Ag4Ge2S4TeSe [Cm], biaxial ε∥ = +2%, (001) plane | evGW0@r2SCAN | calculated band gap 1.38 eV
Au2SnSb2 (gold tin antimonide) [R-3m], biaxial ε∥ = +1.5%, (0001) plane | HSE | calculated band gap 0.00 eV
Ga4P2AsSb [P3m1], ε_biax = +3% in the (0001) plane, all other strains zero | N12 | calculated band gap 0.00 eV
NaSnF2Cl [P21/m] | MS2 | calculated band gap 3.70 eV